DFT results

Compound & Symmetry & Case & Method & Strain normal to the (001) plane [%] \\
\hline
ULi4O5 & I4/m, no. 87 & (001) biaxial strain, ε = +1.5% & r2SCAN meta-GGA & -0.784 \\
PdNiPt5Si2 & I-4m2, no. 119 & (001) biaxial strain, ε = +1% & r2SCAN meta-GGA & -1.442 \\
Pd8Rh & I4/mmm, no. 139 & (001) biaxial strain, ε = +2.25% & r2SCAN meta-GGA & -3.341 \\
Al5Rh4Ti & P4/mmm, no. 123 & (001) biaxial strain, ε = -2.25% & r2SCAN meta-GGA & 2.960 \\
Co4VHf3 & P4/mmm, no. 123 & (001) biaxial strain, ε = -2% & GGA-PBEsol & 3.319 \\
Np & P4/nmm, no. 129 & (001) biaxial strain, ε = +3% & r2SCAN meta-GGA & -2.996 \\
ordered Ta0.625Nb0.375 & P4/mmm, no. 123 & (001) biaxial strain, ε = +0.75% & r2SCAN meta-GGA & -0.794 \\
Ta3Cu5 & P4/mmm & +0.8% biaxial strain in the (001) plane & r2SCAN meta-GGA & -1.153 \\
ZrSc2Cd & P4/mmm, no. 123 & (001) biaxial strain, ε = +1.5% & r2SCAN meta-GGA & -1.966 \\
Sn2MoNb5 & P-4m2, no. 115 & (001) biaxial strain, ε = -1% & r2SCAN meta-GGA & 0.714 \\
NaAlSi & P4/nmm & +1% biaxial strain in the (001) plane & GGA-PBEsol & -0.582 \\
ordered MgSn0.5Si0.5N2 & I-4, no. 82 & (001) biaxial strain, ε = -3% & r2SCAN meta-GGA & 3.742 \\
RuO2 & P42/mnm, no. 136 & (001) biaxial strain, ε = -3% & r2SCAN meta-GGA & 2.155 \\
CuAu-ordered Ga2PAs & P-4m2 & +1% biaxial strain in the (001) plane & GGA-PBEsol & -0.896 \\
CrCs2ClBr5 & I4mm, no. 107 & (001) biaxial strain, ε = -1.2% & r2SCAN meta-GGA & 1.211 \\
Cu3CoSc4 & P4/mmm, no. 123 & (001) biaxial strain, ε = -3.6% & GGA-PBEsol & 4.473 \\